Calculated properties

crystal & space group & method & result \\
\hline
MgMo2O4 (magnesium molybdenum oxide) & Fd-3m & r2SCAN+U & D_calc 5.49 g/cc; decomposition energy (negative if stable) -4 meV per atom \\
Zr-Rh-In compound Zr2Rh2In & P4/mbm & r2SCAN meta-GGA & D_calc 8.95 g/cc; decomposition energy (negative if stable) 7 meV per atom; E_coh per atom 5.72 eV per atom; DOS(E_F) 0.59 per eV per atom \\
NaIn2AlF6 & Fm-3m & r2SCAN meta-GGA & average volume per atom 14.3 Å³ per atom \\
Th2Ni3S2 (thorium nickel sulfide) & P2_1/c & r2SCAN meta-GGA & E_f -1.13 eV per atom \\
Tl2Au2ThTe4 (thallium gold thorium telluride) & C2/m & r2SCAN+rVV10 & average volume per atom 30.3 Å³ per atom \\
CuTaS2 & P63mc & r2SCAN+rVV10 & D_calc 8.00 g/cc; decomposition energy (negative if stable) 47 meV per atom; E_coh per atom 5.58 eV per atom; DOS(E_F) 0.02 per eV per atom \\
PdF4 (palladium fluoride) & Fdd2 & r2SCAN+rVV10 & E_f -1.39 eV per atom \\
SrMo2O4 (strontium molybdenum oxide) & P2_1/m & r2SCAN+U & maximum on-site magnetic moment 1.71 μ_B; net magnetization 0.00 T \\
Ti-Ir-Al compound TiIrAl & Pnma & GGA-PBE & average volume per atom 15.0 Å³ per atom \\
CrVO4 (chromium vanadium oxide) & Cc & HSE06+D3 & E_f -2.29 eV per atom \\
Mn2Cd4Sb2Te3 & P3m1 & r2SCAN+rVV10 & D_calc 5.74 g/cc; decomposition energy (negative if stable) 80 meV per atom; E_coh per atom 2.59 eV per atom; DOS(E_F) 0.03 per eV per atom \\
Cs-Au-Ga compound Cs3Au4Ga & Pmmn & r2SCAN meta-GGA & average volume per atom 37.8 Å³ per atom \\
Na3BP2 & C2/c & DD-RSH-CAM & calculated band gap E_g 2.72 eV \\
NiFe2S6 (nickel iron sulfide) & Pnnm & r2SCAN+rVV10 & average volume per atom 14.0 Å³ per atom \\
RbCrH4 (rubidium chromium hydride) & C2/m & r2SCAN+rVV10 & maximum on-site magnetic moment 2.06 μ_B; net magnetization 0.00 T; energetic preference for ferromagnetism over the lowest-lying alternative ordering -227.5 meV per magnetic atom \\
Ta-Sn compound Ta13Sn3 & Fm-3 & GGA-PBE & E_f -0.06 eV per atom \\